GGA-PBEsol predicts that B substituting for Si (site 2 of 3) in wollastonite (CaSiO3) [P-1] (1 in 6) has a cell parameter a of 7.018 Å, a length of lattice vector b of 7.290 Å, a cell length c of 7.843 Å, a ⟨d⟩ from the doped site to its 4 NNs of 1.473 Å and a ΔV/V (per-atom volumes) of -2.414 %.
GGA-PBE gives Ba1 F2 I2 Sr1 [Imma] a cell parameter a of 6.249 Å, a length of lattice vector b of 6.257 Å and a cell length c of 18.99 Å.